the transition state of the gas-phase silylation Ti(CH3)Cl3 + SiH4 → Ti(SiH3)(CH3)Cl2 + HCl, singlet path | ωB97X-D3(BJ) | length of the breaking Ti–Cl bond 2.53 Å | Mayer bond order (MBO) of the Ti–Cl bond being broken 0.54 | length of the breaking H–Si bond 2.03 Å | Mayer bond order (MBO) of the H–Si bond being broken 0.15 | interatomic distance R(Ti-Si) of the incipient bond 2.61 Å | Mayer bond order of the developing titanium–silicon bond 0.78
gaseous TiCl⁻, triplet, anion of: titanium monochloride | ωB97X-D3(BJ) | titanium–chlorine distance 2.372 Å
gaseous TiClBr⁺, doublet, cation of: bromochlorotitanium | ωB97X-D3(BJ) | titanium–chlorine distance 2.122 Å | titanium–bromine distance 2.265 Å | Br–Ti–Cl angle 124 °
gaseous TiCl2(OH)2, name: dichlorodihydroxotitanium | ωB97X-D3(BJ) | titanium–chlorine distance (centre to ligand) 2.197 Å | titanium–oxygen distance (centre to ligand) 1.768 Å | bond angle ∠(Cl–Ti–Cl) 109 ° | Cl-Ti-O bond angle (min.) 109 ° | θ_max(Cl–Ti–O) 110 ° | bond angle ∠(O–Ti–O) 109 °
product adduct in the gas-phase ligand-exchange reaction of TiCl4 with Al(C2H5)3 to give Ti(C2H5)Cl3 and Al(C2H5)2Cl, singlet | ωB97X-D3(BJ) | titanium–chlorine distance for the bond that the reaction cleaves 2.47 Å | Mayer bond order of the reaction's scissile Ti–Cl bond 0.60 | aluminum–carbon distance for the bond that the reaction cleaves 4.11 Å | Mayer bond order of the reaction's scissile Al–C bond 0.00 | Ti–C distance (bond formed in the reaction) 2.00 Å | Mayer bond order (MBO) of the Ti–C bond created during the reaction 1.19
exchange reaction TiI4(g) + AlCl3(g) → TiClI3(g) + AlCl2I(g) | ωB97X-D3(BJ) | newly formed Ti–Cl bond distance in product 1 2.15 Å | MBO(Ti–Cl) for the new bond in the first product 1.23 | Hirshfeld charge q(Ti) in the first product 0.23 e
the transition state of the gas-phase silylation Ti(CH3)Cl3 + Si2H6 → Ti(SiH3)(CH3)Cl2 + SiH3Cl, singlet path | ωB97X-D3(BJ) | length of the breaking Ti–Cl bond 2.43 Å | Mayer bond order (MBO) of the Ti–Cl bond being broken 0.60 | breaking Si-Si bond distance 2.65 Å | Si-Si Mayer bond order (breaking bond) 0.42 | interatomic distance R(Ti-Si) of the incipient bond 2.53 Å | Mayer bond order of the developing titanium–silicon bond 0.71
exchange reaction TiF4(g) + SiH2Cl2(g) → TiClF3(g) + SiH2ClF(g) | ωB97X-D3(BJ) | newly formed Ti–Cl bond distance in product 1 2.17 Å | MBO(Ti–Cl) for the new bond in the first product 1.12 | Hirshfeld charge q(Ti) in the first product 0.74 e | r(Si–F) for the bond formed in the second product 1.59 Å | Mayer bond order (MBO) of the newly formed Si–F bond in the second product 1.11 | Hirshfeld charge on Si in the second product 0.44 e
exchange reaction Ti(CH3)Cl3(g) + SiH2Cl2(g) → TiCl4(g) + SiH2ClCH3(g) | ωB97X-D3(BJ) | newly formed Ti–Cl bond distance in product 1 2.16 Å | MBO(Ti–Cl) for the new bond in the first product 1.20 | Hirshfeld charge q(Ti) in the first product 0.42 e | r(Si–C) for the bond formed in the second product 1.86 Å | Mayer bond order (MBO) of the newly formed Si–C bond in the second product 1.13 | Hirshfeld charge on Si in the second product 0.35 e
exchange reaction TiF4(g) + AlCl3(g) → TiClF3(g) + AlCl2F(g) | ωB97X-D3(BJ) | newly formed Ti–Cl bond distance in product 1 2.17 Å | MBO(Ti–Cl) for the new bond in the first product 1.12 | Hirshfeld charge q(Ti) in the first product 0.74 e | r(Al–F) for the bond formed in the second product 1.64 Å | Mayer bond order (MBO) of the newly formed Al–F bond in the second product 1.15 | Hirshfeld charge on Al in the second product 0.64 e
the reactant complex of the gas-phase protolysis TiCl4 + CH3CH(CH3)OH → Ti(CH3CH(CH3)O)Cl3 + HCl, singlet | ωB97X-D3(BJ) | titanium–chlorine distance for the bond that the reaction cleaves 2.22 Å | Mayer bond order of the reaction's scissile Ti–Cl bond 1.05 | hydrogen–oxygen distance for the bond that the reaction cleaves 0.97 Å | Mayer bond order of the reaction's scissile H–O bond 0.94 | Ti–O distance (bond formed in the reaction) 2.18 Å | Mayer bond order (MBO) of the Ti–O bond created during the reaction 0.30
bimolecular gas-phase insertion step SiCl2 + TiCl4 → Ti(SiCl3)Cl3 | ωB97X-D3(BJ) | r_Ti–Cl (broken bond, product geometry) 3.72 Å | Mayer bond order of the broken Ti-Cl bond in the product 0.05 | d(Ti–Si) of the new bond in the product 2.50 Å | Mayer bond order (MBO) of the newly formed Ti–Si bond in the product 0.92 | d(Si–Cl) of the new bond in the product 2.03 Å | Mayer bond order (MBO) of the newly formed Si–Cl bond in the product 1.22
gaseous TiCl2(NMe2), name: dichloro(dimethylamido)titanium | ωB97X-D3(BJ) | titanium–chlorine distance (centre to ligand) 2.232 Å | titanium–nitrogen distance 1.854 Å | bond angle ∠(Cl–Ti–Cl) 125 ° | Cl–Ti–N angle 118 °
vapor-phase conversion of TiCl4 to Ti((CH3)3CNH)Cl3 by protonolysis with (CH3)3CNH2 (byproduct HCl) | ωB97X-D3(BJ) | length of the reacting Ti–Cl bond in the first reactant 2.16 Å | Mayer's bond order for the reacting titanium-chlorine bond in the first-listed reactant 1.20 | Hirshfeld atomic charge on titanium in reactant 1 0.42 e | d(H–N) of the reacting bond in the second reactant 1.02 Å | Mayer's bond order for the reacting hydrogen-nitrogen bond in the second-listed reactant 0.99
product complex of the gas-phase abstraction TiCpCl3 + H → TiCpCl2 + HCl, doublet | ωB97X-D3(BJ) | titanium–chlorine distance for the bond that the reaction cleaves 2.59 Å | Mayer bond order of the reaction's scissile Ti–Cl bond 0.44 | H–Cl distance (bond formed in the reaction) 1.33 Å | Mayer bond order (MBO) of the H–Cl bond created during the reaction 0.81
encounter complex for gas-phase conversion of Ti(CH3)Cl3 and BH3 into TiH(CH3)Cl2 and BH2Cl by ligand exchange, singlet | ωB97X-D3(BJ) | titanium–chlorine distance for the bond that the reaction cleaves 2.16 Å | Mayer bond order of the reaction's scissile Ti–Cl bond 1.27 | boron–hydrogen distance for the bond that the reaction cleaves 1.27 Å | Mayer bond order of the reaction's scissile B–H bond 0.63 | Ti–H distance (bond formed in the reaction) 1.89 Å | Mayer bond order (MBO) of the Ti–H bond created during the reaction 0.33